DFT results

Within DFT-PBEsol, Hf (space group No. 194) (pure shear stress on the (0001) plane in the [2-1-10] direction) is found to have a true shear stress (at 19.2% shear strain) of 5.44 GPa and a true shear stress (at 21% shear strain) of 5.13 GPa. Within DFT-PBEsol, Ru (space group No. 225) (pure shear stress on the (110) plane in the [1-10] direction) (remark: past the first instability in r2SCAN) is found to have a true shear stress (at 29.8% shear strain) of 28.5 GPa and a true shear stress (at 31.5% shear strain) of 25.2 GPa. Within DFT-PBEsol, Os (space group No. 194) (pure shear stress on the (0001) plane in the [2-1-10] direction) (remark: past the first instability in r2SCAN) is found to have a true shear stress (at 10.5% shear strain) of 24.4 GPa, a true shear stress (at 12.2% shear strain) of 26.3 GPa, a true shear stress (at 14% shear strain) of 27.4 GPa, a true shear stress (at 15.4% shear strain) of 27.6 GPa, a true shear stress (at 17.5% shear strain) of 27.1 GPa and a true shear stress (at 21% shear strain) of 22.6 GPa. Within DFT-PBEsol, an ordered alloy with oxygen at a site fraction x = 1/8 on the nitrogen sublattice of aluminum nitride AlN (space group No. 186) (wurtzite structure, neutral Al8N7O supercell, space group Cm, sheared on (10-10) along [-12-10], all other stress components relaxed) (remark: may be of another magnetic state; the cell distorts with no load, and only one orientation of that was followed) is found to have a true shear stress (at 21% shear strain) of 14.9 GPa, a true shear stress (at 22.5% shear strain) of 15.0 GPa, a true shear stress (at 24.5% shear strain) of 14.8 GPa and a true shear stress (at 28% shear strain) of 13.6 GPa. Cu6Sn5 (space group C2/c) (η′-phase structure, axes b < c < a, β = 98°, in shear on (100) along [010], other stresses relaxed) was studied in RPBE, where its true shear stress (at 19.2% shear strain) equals 4.48 GPa, its true shear stress (at 21% shear strain) equals 4.44 GPa and its true shear stress (at 24.5% shear strain) equals 3.46 GPa. the ruthenium silicide RuSi (space group No. 221) (shear plane (110), shear direction [001], isotropic tension held at 2 GPa, remaining stresses relaxed, with the hydrostatically expanded crystal as the stress and strain reference) was studied in RPBE (remark: past the first instability in r2SCAN), where its true shear stress (at 35% shear strain) equals 13.7 GPa, its true shear stress (at 38.5% shear strain) equals 13.6 GPa and its true shear stress (at 42% shear strain) equals 13.4 GPa. the niobium silicide NbSi2 (space group No. 180) (C40-type, sheared along [-12-10] on the (0001) plane, remaining stresses relaxed to zero) was studied in RPBE, where its true shear stress (at 20.3% shear strain) equals 20.6 GPa, its true shear stress (at 21% shear strain) equals 20.6 GPa, its true shear stress (at 21.9% shear strain) equals 20.3 GPa, its true shear stress (at 22.8% shear strain) equals 7.54 GPa and its true shear stress (at 24.5% shear strain) equals 6.18 GPa. Within DFT-r2SCAN, an ordered alloy with boron at a site fraction x = 1/16 on the germanium sublattice of Ge (space group No. 227) (neutral Ge15B supercell, space group F-43m, (111)[11-2] shear, all other stress components relaxed) is found to have a true shear stress (at 21% shear strain) of 6.60 GPa, a true shear stress (at 24.5% shear strain) of 6.86 GPa, a true shear stress (at 26% shear strain) of 6.88 GPa, a true shear stress (at 28% shear strain) of 6.85 GPa, a true shear stress (at 31.5% shear strain) of 6.79 GPa and a true shear stress (at 35% shear strain) of 6.61 GPa. MoS2 (space group P63/mmc) (2H polytype, in shear on (0001) along [1-100], other stresses relaxed) was studied in r2SCAN+rVV10, where its true shear stress (at 5.7% shear strain) equals 0.56 GPa, its true shear stress (at 6.1% shear strain) equals 0.54 GPa and its true shear stress (at 7% shear strain) equals 0.43 GPa. the vanadium aluminum carbide V2AlC (space group No. 194) (MAX phase, (10-10)[-12-10] shear, other stresses relaxed) was studied in DFT-PBEsol, where its true shear stress (at 1.4% shear strain) equals 1.96 GPa, its true shear stress (at 3.5% shear strain) equals 4.81 GPa, its true shear stress (at 7% shear strain) equals 9.20 GPa, its true shear stress (at 10.5% shear strain) equals 13.4 GPa, its true shear stress (at 14% shear strain) equals 17.4 GPa and its true shear stress (at 17.5% shear strain) equals 20.9 GPa. Co (space group No. 194) (pure shear stress on the (10-10) plane in the [0001] direction) was studied in DFT-PBEsol, where its true shear stress (at 1.4% shear strain) equals 1.58 GPa, its true shear stress (at 3.5% shear strain) equals 3.89 GPa, its true shear stress (at 7% shear strain) equals 7.21 GPa, its true shear stress (at 8.8% shear strain) equals 8.31 GPa, its true shear stress (at 9.7% shear strain) equals 8.46 GPa and its true shear stress (at 10.5% shear strain) equals 8.36 GPa. Within DFT-PBEsol, W (space group No. 223) (A15-type, sheared along [110] on the (001) plane, remaining stresses relaxed to zero) (remark: past the first instability in r2SCAN) is found to have a true shear stress (at 28% shear strain) of 20.6 GPa, a true shear stress (at 31.5% shear strain) of 21.1 GPa, a true shear stress (at 35% shear strain) of 21.8 GPa, a true shear stress (at 38.5% shear strain) of 22.8 GPa, a true shear stress (at 42% shear strain) of 23.2 GPa and a true shear stress (at 43.8% shear strain) of 22.7 GPa. An ordered alloy with Al on 1 of 8 In sites in InP (space group F-43m) (neutral In7AlP8 cell of symmetry F-43m, in shear on (111) along [11-2], other stresses relaxed) was studied in RPBE, where its true shear stress (at 1.4% shear strain) equals 0.35 GPa, its true shear stress (at 3.5% shear strain) equals 0.86 GPa, its true shear stress (at 7% shear strain) equals 1.61 GPa, its true shear stress (at 10.5% shear strain) equals 2.27 GPa, its true shear stress (at 14% shear strain) equals 2.83 GPa and its true shear stress (at 17.5% shear strain) equals 3.30 GPa. the indium arsenide InAs (space group No. 216) ([11-2] shear on (111) at fixed hydrostatic p = 4 GPa, other σij relaxed, σ and ε taken with respect to the unsheared state at p) was studied in DFT-PBEsol, where its true shear stress (at 21% shear strain) equals 2.40 GPa, its true shear stress (at 24.5% shear strain) equals 2.49 GPa, its true shear stress (at 28% shear strain) equals 2.47 GPa and its true shear stress (at 31.5% shear strain) equals 2.33 GPa.